r2SCAN on r2SCAN+rVV10 geometries predicts that a C atom (in C2CoO2; bonded to O and Co; one of 2 alike) of the adsorbed product of the step O-H* + CoCp(CO)2 → O-Co(CO)2* + CpH on hydroxylated (0001) surface of α-Al₂O₃ with a bridging OH density of 15.3 nm⁻² (surface concentration Γ = 0.73 nm⁻²) (remark: the product may have lower forms) has a Bader charge on C in the ground state of 0.96 e and a difference between the highest and lowest initial-state C 1s shifts of like atoms of 0.19 eV.